DFT results

Calculations on cubic Sr<sub>2</sub>AlSbO<sub>6</sub> [Fm-3m] with r2SCAN yield a m*<sub>DOS</sub>,e of 0.33 m_e, a hole DOS mass of 4.86 m_e, a minimum interband spacing to the next-higher band over near-edge electron states of 2.90 eV, a m*<sub>e</sub> along the lightest axis of 0.34 m_e, a heaviest principal electron mass of 0.34 m_e and an energy of the lowest opposite-spin conduction state above the conduction band minimum of 0.00 eV. With r2SCAN, we obtain for Mg2Hf2(CN2)3N2 [R-3m] a m*<sub>DOS</sub>,e of 2.13 m_e, a hole DOS mass of 2.71 m_e, a minimum interband spacing to the next-higher band over near-edge electron states of 0.78 eV, a m*<sub>e</sub> along the lightest axis of 0.63 m_e, an energy of the lowest opposite-spin conduction state above the conduction band minimum of 0.00 eV and a splitting between the lowest and next conduction bands at the conduction band minimum of 0.99 eV. With r2SCAN, we obtain for orthorhombic NH<sub>4</sub>GeBO<sub>4</sub> [Pna2<sub>1</sub>] a m*<sub>DOS</sub>,e of 0.50 m_e, a hole DOS mass of 9.18 m_e, a minimum interband spacing to the next-higher band over near-edge electron states of 1.32 eV, a m*<sub>e</sub> along the lightest axis of 0.48 m_e, a heaviest principal electron mass of 0.53 m_e and an energy of the lowest opposite-spin conduction state above the conduction band minimum of 0.00 eV. With r2SCAN+D4, without spin-orbit coupling, at 300 K, we obtain for orthorhombic ordered Sb<sub>2</sub>Te<sub>0.5</sub>S<sub>2.5</sub> [Pmn2<sub>1</sub>] a m*<sub>DOS</sub>,e of 2.04 m_e and a hole DOS mass of 1.09 m_e. With r2SCAN, without spin-orbit coupling, at 300 K, we obtain for Ac2Sn2O7 [Fd-3m] a m*<sub>DOS</sub>,e of 0.30 m_e and a hole DOS mass of 4.94 m_e. With r2SCAN, without spin-orbit coupling, at 300 K, we obtain for trigonal ScSnS<sub>3</sub> [P3<sub>1</sub>12] a m*<sub>DOS</sub>,e of 0.84 m_e and a hole DOS mass of 0.63 m_e. With r2SCAN, we obtain for MnV4S8 [F-43m] a m*<sub>DOS</sub>,e of 1.50 m_e, a hole DOS mass of 3.36 m_e, a minimum interband spacing to the next-higher band over near-edge electron states of 0.00 eV, a m*<sub>e</sub> along the lightest axis of 2.12 m_e, a heaviest principal electron mass of 2.12 m_e and an energy of the lowest opposite-spin conduction state above the conduction band minimum of 0.10 eV. Calculations on monoclinic Mg<sub>4</sub>HfN<sub>4</sub> [P2/m] with r2SCAN yield a m*<sub>DOS</sub>,e of 0.56 m_e, a hole DOS mass of 2.19 m_e, a minimum interband spacing to the next-higher band over near-edge electron states of 0.87 eV, a m*<sub>e</sub> along the lightest axis of 0.42 m_e, a heaviest principal electron mass of 0.73 m_e and an energy of the lowest opposite-spin conduction state above the conduction band minimum of 0.00 eV. With a calculation of effective masses (r2SCAN on HSE06's structure, without spin-orbit coupling), we obtain for orthorhombic Mg<sub>2</sub>InPN<sub>4</sub> [Pmn2<sub>1</sub>] a m*<sub>DOS</sub>,e of 0.31 m_e, a hole DOS mass of 4.07 m_e, a ⟨m<sub>h</sub>*⟩ of 2.00 m_e, a minimum interband spacing to the next-higher band over near-edge electron states of 1.41 eV, a m*<sub>e</sub> along the lightest axis of 0.23 m_e and a heaviest principal electron mass of 0.37 m_e. Calculations on orthorhombic CaB<sub>3</sub>O<sub>5</sub>(OH) [Pna2<sub>1</sub>] with r2SCAN yield a m*<sub>DOS</sub>,e of 0.66 m_e, a hole DOS mass of 10.14 m_e, a minimum interband spacing to the next-higher band over near-edge electron states of 0.36 eV, a m*<sub>e</sub> along the lightest axis of 0.65 m_e, a heaviest principal electron mass of 0.72 m_e and an energy of the lowest opposite-spin conduction state above the conduction band minimum of 0.00 eV. With r2SCAN, we obtain for trigonal BaY<sub>6</sub>Si<sub>3</sub>B<sub>6</sub>O<sub>24</sub>F<sub>2</sub> [P3m1] a m*<sub>DOS</sub>,e of 1.04 m_e, a hole DOS mass of 24.06 m_e, a minimum interband spacing to the next-higher band over near-edge electron states of 0.29 eV, a m*<sub>e</sub> along the lightest axis of 0.84 m_e, a heaviest principal electron mass of 1.32 m_e and an energy of the lowest opposite-spin conduction state above the conduction band minimum of 0.00 eV. Calculations on tetragonal Ta<sub>9</sub>VO<sub>25</sub> [I-4] with a calculation of effective masses (r2SCAN on HSE06's structure, without spin-orbit coupling) yield a m*<sub>DOS</sub>,e of 3.83 m_e, a hole DOS mass of 5.50 m_e, a ⟨m<sub>h</sub>*⟩ of 5.63 m_e, a minimum interband spacing to the next-higher band over near-edge electron states of 0.17 eV, a m*<sub>e</sub> along the lightest axis of 0.86 m_e and a heaviest principal electron mass of 17.98 m_e. With r2SCAN, we obtain for triclinic BaSi<sub>7</sub>P<sub>10</sub> [P1] a m*<sub>DOS</sub>,e of 0.52 m_e, a hole DOS mass of 2.48 m_e, a minimum interband spacing to the next-higher band over near-edge electron states of 0.30 eV, a m*<sub>e</sub> along the lightest axis of 0.23 m_e, a heaviest principal electron mass of 1.24 m_e and an energy of the lowest opposite-spin conduction state above the conduction band minimum of 0.00 eV. With a calculation of effective masses (r2SCAN on HSE06's structure, without spin-orbit coupling), we obtain for tetragonal Ti<sub>3</sub>SnO<sub>8</sub> [P-4m2] a m*<sub>DOS</sub>,e of 1.72 m_e, a hole DOS mass of 7.16 m_e, a ⟨m<sub>h</sub>*⟩ of 3.56 m_e, a minimum interband spacing to the next-higher band over near-edge electron states of 0.30 eV, a m*<sub>e</sub> along the lightest axis of 0.53 m_e and an energy of the lowest opposite-spin conduction state above the conduction band minimum of 0.00 eV. With r2SCAN, we obtain for tetragonal Sr<sub>2</sub>Y<sub>3</sub>N<sub>3</sub>H<sub>4</sub> [I4/mmm] a m*<sub>DOS</sub>,e of 0.59 m_e, a hole DOS mass of 1.65 m_e, a minimum interband spacing to the next-higher band over near-edge electron states of 0.92 eV, a m*<sub>e</sub> along the lightest axis of 0.19 m_e, an energy of the lowest opposite-spin conduction state above the conduction band minimum of 0.00 eV and a splitting between the lowest and next conduction bands at the conduction band minimum of 1.01 eV.